* V-Cu compound V₂Cu₃ [I4/mmm, No. 139]: MACE-MPA-0 (machine-learned potential) (remark: without LO-TO splitting) highest phonon wavenumber at q = 0 (without LO–TO splitting) 234 cm-1
* Sc₃InAl₂N₆ (scandium indium aluminum nitride) [Amm2, No. 38], -1.2% uniaxial strain along [010]: hybrid DFT (HSE06) calculated E_gap 1.73 eV
* MnOs6Ga6 [Immm], on the lattice of MnFe6Ga6: DFT (r2SCAN) magnetization M 0.33 μ_B/atom
* PtPdSi₂ (platinum palladium silicide) [R3m, No. 160]: hybrid DFT (HSE06) electronic density of states near the Fermi level (within about 0.2 eV) 0.311 states/eV per atom, average band velocity magnitude at EF 6.017 10⁵ m/s
* VOF2 [Imm2], spins parallel: DFT (LDA) largest single-site spin moment (m_max) 0.998 Bohr magnetons
* WIr2Co [Amm2]: WC electronic density of states near the Fermi level (within about 0.2 eV) 0.691 states/eV per atom, electron spin polarization in an energy window around EF 5.19 %, largest single-site spin moment (m_max) 0.608 Bohr magnetons
* Cd1 S2 Se3 Zn4 [Imm2, No. 44], -1% biaxial strain in the (100) plane: Stillinger-Weber (force field) V/N 22.4 A^3/atom
* BaAg₂IrF₈ (barium silver iridium fluoride) [P2/m, No. 10], +4.5% biaxial strain in the (100) plane, other dimensions held: DFT (PBEsol) electronic density of states near the Fermi level (within about 0.4 eV) 0.425 states/eV per atom, electron spin polarization in an energy window around EF -55.50 %, largest single-site spin moment (m_max) 0.461 Bohr magnetons, strain energy Es 19.75 meV per atom, average in-plane stress (tensile positive) 4.145 GPa
* COS [R3m], at 2 GPa: HSE06+D3 calculated E_gap 5.78 eV
* Ag2CuAl4 [R3m], -3% biaxial strain in the (0001) plane, other dimensions held: DFT (r2SCAN) (remark: doubtful) electronic density of states near the Fermi level (within about 0.2 eV) 0.257 states/eV per atom
* Ti-Nb-Pd compound TiNbPd₄ [C2/m, No. 12]: DFT (PBEsol) density ρ 10.44 g/cc, average nearest-neighbor distance 2.737 Å, lattice constant a 4.732 Å, unit-cell parameter b 8.386 Å, cell parameter along the c axis 4.730 Å, cell angle beta (conventional cell) 106.3 °
* Cd2 Li2 Rb1 Te4 Tl1 [C222, No. 21]: hybrid DFT (HSE06) (remark: doubtful) directionally averaged hole effective mass (harmonic mean) 0.551 mₑ
* CrPt9Au2 [P4/mmm]: DFT (PBEsol) ΔEf -0.05 eV atom⁻¹
* NaInGa₄Se₈ (sodium indium gallium selenide) [P4̄2m, No. 111]: DFT (PBEsol) bulk modulus B0 28 GPa
* UV2O6 [C2/m]: hybrid DFT (HSE06) magnetization M 0.44 μ_B/atom
* SrPtF6 [Fm-3m], +4.5% biaxial strain in the (001) plane, other dimensions held: hybrid DFT (HSE06) calculated smallest valence-to-conduction band gap at the same k-point 4.733 eV, strain energy Es 26.32 meV per atom, average in-plane stress (tensile positive) 4.198 GPa
* Ru2Co2Ni [I4mm]: DFT (PBEsol) ΔEf 0.15 eV atom⁻¹
* Mn1 Pt1 S1 Se3 [Pm, No. 6], spins 120° spiral: hybrid DFT (HSE06) magnetization M 0.00 μ_B/atom
* Ag4 Cs6 K1 P4 Rb1 [Cm, No. 8]: hybrid DFT (HSE06) calculated smallest valence-to-conduction band gap at the same k-point 1.602 eV, directionally averaged hole effective mass (harmonic mean) 1.381 mₑ
* PbHg₂ZnTe₄ (lead mercury zinc telluride) [I4̄, No. 82]: MACE-MPA-0 (machine-learned potential) lowest optical-branch frequency at the BZ center (negative for an imaginary mode) 18.84 cm-1
* Ni-Au-Sn compound NiAuSn [I4/mmm, No. 139]: DFT (r2SCAN) ΔEf -0.08 eV atom⁻¹
* InNi5 [P-62m]: WC electronic density of states near the Fermi level (within about 0.2 eV) 1.376 states/eV per atom, electron spin polarization in an energy window around EF -52.40 %, largest single-site spin moment (m_max) 0.367 Bohr magnetons
* Ca₃Mg₂Au₂P₄ (calcium magnesium gold phosphide) [P3̄m1, No. 164], +2.4% shear strain between [0001] and [1-100]: DFT (r2SCAN) strain energy Es 1.411 meV per atom, σ_shear 0.888 GPa
* Al1 Ga1 K4 Li2 P4 [I222, No. 23]: hybrid DFT (HSE06) V/N 23.1 A^3/atom